Simulation summary

Compound & Symmetry & Theory & Energy of formation [eV per atom] \\
\hline
Gd2Cu2Tl & Cmmm & DFT-r2SCAN & -0.32 \\